Simulation summary

Q: What does DFT-LDA give for In4CuPd2 (R-3m, #166)?
A: The density of states within about 0.4 eV of the Fermi energy is 0.426 states/eV per atom.

Q: What does HSE06 hybrid DFT give for AlY4Se2 (Cmcm, #63)?
A: The density of states within about 0.4 eV of the Fermi energy is 0.547 states/eV per atom.

Task: estimate the r2SCAN meta-GGA result for neutral V_Pd (site 2 of 5) in Pd14MnNb (P4/mmm, #123) (32 atoms per supercell).
Answer: density of states within about 0.4 eV of the Fermi energy 0.958 states/eV per atom, spin polarization P close to the Fermi level -7.55 %, net μ_spin per cell 10.22 Bohr magnetons and largest on-site spin moment 4.256 Bohr magnetons

Task: estimate the DFT (PBEsol) result for neutral V_Sc (site 1 of 3) in GaRh3Sc2 (P-3m1, #164) (36 atoms per supercell).
Answer: density of states within about 0.4 eV of the Fermi energy 0.312 states/eV per atom

Task: estimate the r2SCAN meta-GGA result for PdNi15Zr8Sb8 (P3m1, #156).
Answer: density of states within about 0.4 eV of the Fermi energy 0.589 states/eV per atom

Q: What does r²SCAN+SOC give for ZnW8N9 (Cc) (middle pair) (remark: doubtful: the average over energy may be far from the value at the Fermi level itself, and can even change the other way)?
A: The density of states within about 0.4 eV of the Fermi energy is 0.385 states/eV per atom.

Q: What does HSEsol give for AuAg3 (I4/mmm) (remark: doubtful)?
A: The density of states within about 0.4 eV of the Fermi energy is 0.228 states/eV per atom.

Task: estimate the HSE06 hybrid DFT result for neutral V_Pd (site 4 of 5) in GaPd14Mn (P4/mmm, #123) (32 atoms per supercell).
Answer: density of states within about 0.4 eV of the Fermi energy 0.515 states/eV per atom, spin polarization P close to the Fermi level -43.62 % and largest on-site spin moment 4.449 Bohr magnetons

Q: What does BEEF-vdW give for neutral Si_Ir in IrSrSi (P4/nmm, #129) (24 atoms per supercell)?
A: The density of states within about 0.4 eV of the Fermi energy is 0.526 states/eV per atom.

Q: What does r²SCAN+SOC give for Y8C3N (R-3m, #166)?
A: The density of states within about 0.4 eV of the Fermi energy is 0.691 states/eV per atom.

Q: What does r2SCAN meta-GGA give for CrTiMn2Te6 (R3, #146)?
A: The density of states within about 0.4 eV of the Fermi energy is 0.511 states/eV per atom, the spin polarization P close to the Fermi level is 13.61 % and the largest on-site spin moment is 4.292 Bohr magnetons.

Q: What does DFT (PBEsol) give for neutral Vac_Pt in PtVZr2 (P4/mmm, #123) (32 atoms per supercell)?
A: The density of states within about 0.4 eV of the Fermi energy is 1.086 states/eV per atom, the spin polarization P close to the Fermi level is 2.95 %, the net μ_spin per cell is 0.290 Bohr magnetons and the largest on-site spin moment is 1.113 Bohr magnetons.

Q: What does HSE06 hybrid DFT give for neutral V_Hg in HgPd5Se (P4/mmm, #123) (28 atoms per supercell)?
A: The density of states within about 0.4 eV of the Fermi energy is 0.287 states/eV per atom.

Q: What does DFT (PBEsol) give for neutral V_Sc (next to 3 S and 3 Se) in ordered ScSe0.25S0.75 (P63/mmc, #194) (48 atoms per supercell)?
A: The density of states within about 0.4 eV of the Fermi energy is 0.428 states/eV per atom.

Task: estimate the HISS result for Hf_Ta in WTaTi (P3m1, #156) (substitution level 1/9).
Answer: density of states within about 0.4 eV of the Fermi energy 0.707 states/eV per atom

Q: What does DFT (PBEsol) give for Ti_Zr in GaPd9Zr2 (P4/mmm, #123) (substitution level 1/4)?
A: The density of states within about 0.4 eV of the Fermi energy is 0.414 states/eV per atom.

Task: estimate the HISS result for a neutral As vacancy (4-fold site) in Sr3Cu2Zn2As4 (P-3m1) (33-atom cell).
Answer: density of states within about 0.4 eV of the Fermi energy 0.116 states/eV per atom

Task: estimate the HSE06 hybrid DFT result for a neutral As vacancy (site 1 of 2) in Ca8As5S (I-4) (28-atom cell).
Answer: density of states within about 0.4 eV of the Fermi energy 0.100 states/eV per atom

Task: estimate the r2SCAN meta-GGA result for Al substituting for Sn in YRh2Sn (I4/mmm) (1 in 8).
Answer: density of states within about 0.4 eV of the Fermi energy 0.406 states/eV per atom

Q: What does r2SCAN meta-GGA give for Sb_Sn in Ba2Ir2BSn2 (C2/m, #12) (substitution level 1/8)?
A: The density of states within about 0.4 eV of the Fermi energy is 0.391 states/eV per atom.

Task: estimate the DFT (PBEsol) result for Sn_Cr (site 1 of 2) in CrMo2WN4 (P3m1, #156) (16.7% Sn-doped) (remark: doubtful).
Answer: density of states within about 0.4 eV of the Fermi energy 0.453 states/eV per atom, spin polarization P close to the Fermi level 9.89 %, net μ_spin per cell 4.109 Bohr magnetons and largest on-site spin moment 1.558 Bohr magnetons

Q: What does DFT-LDA give for Ge_Si (5-fold site) in IrYSi3 (I4mm, #107) (substitution level 1/15)?
A: The density of states within about 0.4 eV of the Fermi energy is 0.297 states/eV per atom.

Q: What does r²SCAN+SOC give for neutral C_i in Al7AgCa2 (P4mm, #99) (40 atoms per supercell)?
A: The density of states within about 0.4 eV of the Fermi energy is 0.290 states/eV per atom.

Task: estimate the HSE06 hybrid DFT result for neutral Sn_In in Sn2InAg5Au4 (P3m1, #156) (48 atoms per supercell).
Answer: density of states within about 0.4 eV of the Fermi energy 0.268 states/eV per atom

Q: What does DFT-LDA give for NbTi3Zr2N6 (Pmm2, #25)?
A: The density of states within about 0.4 eV of the Fermi energy is 0.420 states/eV per atom.

Task: estimate the OFR2 result for neutral V_C (next to 4 Ta and 1 Ti) in TiTa3C3Si (Cm, #8) (24 atoms per supercell).
Answer: density of states within about 0.4 eV of the Fermi energy 0.382 states/eV per atom

Task: estimate the HSE06 hybrid DFT result for Pt substituting for V in VTe2 (P-3m1) (1 in 9).
Answer: density of states within about 0.4 eV of the Fermi energy 0.320 states/eV per atom, spin polarization P close to the Fermi level 20.92 %, net μ_spin per cell 11.65 Bohr magnetons and largest on-site spin moment 1.996 Bohr magnetons

Q: What does DFT-LDA give for RhMg2 (Cmcm, #63)?
A: The density of states within about 0.4 eV of the Fermi energy is 0.301 states/eV per atom.

Task: estimate the SCAN result for Ta_Zr in Ru3ZrC (Pm-3m, #221) (substitution level 1/8).
Answer: density of states within about 0.4 eV of the Fermi energy 0.300 states/eV per atom

Task: estimate the optB88-vdW result for Sn2AlPd6 (P-62m, #189).
Answer: density of states within about 0.4 eV of the Fermi energy 0.327 states/eV per atom

Q: What does DFT (PBEsol) give for In_Si (site 2 of 3) in Ir3RuY2Si4 (C222, #21) (substitution level 1/12)?
A: The density of states within about 0.4 eV of the Fermi energy is 0.494 states/eV per atom.

Q: What does HSE06 hybrid DFT give for Al_As (4-fold site) in Rh4MgSr2As3 (C222, #21) (substitution level 1/9)?
A: The density of states within about 0.4 eV of the Fermi energy is 0.357 states/eV per atom.